Si(100)-(2×1):F with one F per dimer atom, etch step F2(g) → F (on a further Si and a further Si) + F (on a further Si), with the surface's Si-Si parted (the first reaction of F2 near the Si-O back bond of (*O)2(*SiF)SiF; O inserted in two of its back bonds), 1.18 nm² surface cell by transition-state theory on r2SCAN+rVV10 (remark: this method missed its lab check on barriers; another bond may react more easily; the saddle may be that of another motion) → log10 of the reaction rate per free site in s⁻¹ from the gas phase at 1 Torr and 250 °C 4.6, log10 of the reaction rate per free site in s⁻¹ from the gas phase at 1 Torr and 600 °C 4.4